* ScInN2 (Pmmn): PET-MAD-S 1.6 (machine-learned potential) lowest optical phonon at the zone centre (negative if imaginary) 120.9 cm⁻¹
* molybdenum rhenium sulfide (MoReS₄) (Pm, monoclinic): PBE+D3(BJ) lowest optical phonon at the zone centre (negative if imaginary) 133.1 cm⁻¹
* ordered In₀.₅Ga₀.₅Sb (Cm, monoclinic): PBEsol lowest optical phonon at the zone centre (negative if imaginary) 42.00 cm⁻¹
* HfWN2 (P-6m2): PET-OMat-S (machine-learned potential) lowest optical phonon at the zone centre (negative if imaginary) 125.7 cm⁻¹
* Hf3TiC4 (R-3m): SevenNet-l3i5 (machine-learned potential) lowest optical phonon at the zone centre (negative if imaginary) 90.82 cm⁻¹
* ordered Hf₀.₅Ti₀.₅Si₂ (Amm2, orthorhombic): PET-MAD-S 1.6 (machine-learned potential) lowest optical phonon at the zone centre (negative if imaginary) 149.2 cm⁻¹
* Zn₄SSeTe₂ (P3m1, trigonal): SevenNet-l3i5 (machine-learned potential) lowest optical phonon at the zone centre (negative if imaginary) 33.10 cm⁻¹
* platinum palladium silicide (Pt₅PdSi₃) (C2, monoclinic): PBE lowest optical phonon at the zone centre (negative if imaginary) 76.77 cm⁻¹
* GaSbP₆ (R3m, rhombohedral): PET-OMAD-S (machine-learned potential) lowest optical phonon at the zone centre (negative if imaginary) 86.34 cm⁻¹
* In₅NAs₄ (R3m, rhombohedral): PET-MAD-S 1.6 (machine-learned potential) lowest optical phonon at the zone centre (negative if imaginary) 31.86 cm⁻¹
* strontium hafnium ruthenium silicide (SrHfRu₄Si₄) (C2/m, monoclinic): PBEsol lowest optical phonon at the zone centre (negative if imaginary) 52.44 cm⁻¹
* AuCuIn intermetallic (Cmcm, orthorhombic): SevenNet-l3i5 (machine-learned potential) lowest optical phonon at the zone centre (negative if imaginary) 32.87 cm⁻¹